Simulation summary

According to r2SCAN+rVV10, the reaction MoO2Cl* → MoO2* + Cl* (further dissociation; following MoO2Cl2 → MoO2Cl* + Cl*; the grafted Mo is bonded to three Ir of the surface) on pristine Ir(111) surface (periodic surface cell, 1.02 nm²) has a TS bond length of the Mo–Cl bond that is cleaved of 3.38 angstrom and a lower bound on the TS imaginary frequency of 48 1/cm.
According to r2SCAN+rVV10, the reaction MoCl3* → MoCl2* + Cl* (further dissociation; following MoCl5 → MoCl4* + Cl* and then MoCl4* → MoCl3* + Cl*; the grafted Mo is bonded to three Mo of the surface) on pristine Mo(110) surface (periodic surface cell, 1.12 nm²) has a TS bond length of the Mo–Cl bond that is cleaved of 2.81 angstrom and a lower bound on the TS imaginary frequency of 58 1/cm.